Calculated properties

With HISS, we obtain for Ga vacancy near the interface of coherently strained Al0.5Ga0.5N on GaN(0001) (1.6 Å into Al0.5Ga0.5N from interface 1, Ga-face (0001) GaN against Al0.5Ga0.5N, site bonded to 4 N) (remark: one site in one model; the defect moves or rebonds away from this site; the same calculation in HSE06 missed its lab check) a Fermi level position above the GaN VBM where the stable charge state changes between +3 and 0 of 1.00 eV.